First-principles data

compound	case	method	remark	result
reaction Al(N(CH₃)₃)* → Al* + N(CH₃)₃* on Al/Co-terminated CoAl(110)	-	rev-vdW-DF2	-	Al-N distance in the transition state (breaking bond) 3.56 Å; magnitude of the transition state's imaginary frequency (rigid slab) 52 cm-1; net Bader charge on the adsorbate in the transition state 0.80 e; zero-point correction to the forward barrier -0.07 eV
the reaction Al(iPr-amd)Cl* → AlCl* + iPr-amd* on Al/Ni-terminated NiAl(110)	iPr-amd: N,N'-diisopropylacetamidinate	rev-vdW-DF2	the saddle has no imaginary mode on a rigid slab; DFT didn't follow the whole path	Al-N distance in the transition state (breaking bond) 3.69 Å; net Bader charge on the adsorbate in the transition state -0.20 e; zero-point correction to the forward barrier -0.02 eV
surface step AlH(N(CH₃)₂)* → AlH* + N(CH₃)₂* on the Al/Sc-terminated Al₃Sc(111) surface	-	rev-vdW-DF2	-	Al-N distance in the transition state (breaking bond) 2.87 Å; magnitude of the transition state's imaginary frequency (rigid slab) 102 cm-1; net Bader charge on the adsorbate in the transition state -1.21 e; zero-point correction to the forward barrier -0.07 eV
the reaction AlH(iPr-amd)* → AlH* + iPr-amd* on Cu(111)	iPr-amd: N,N'-diisopropylacetamidinate	rev-vdW-DF2	DFT didn't follow the whole path	Al-N distance in the transition state (breaking bond) 3.53 Å; magnitude of the transition state's imaginary frequency (rigid slab) 37 cm-1; net Bader charge on the adsorbate in the transition state 0.42 e; zero-point correction to the forward barrier -0.04 eV